1. C₁₄H₁₀Br₂CuN₄ in P2₁/c: r2SCAN+rVV10 elastic constant (C11) 15.6 GPa, elastic constant (C12) 15.3 GPa, elastic constant (C13) 10.1 GPa, elastic constant (C22) 71.3 GPa, elastic constant (C23) 14.0 GPa, elastic constant (C33) 24.6 GPa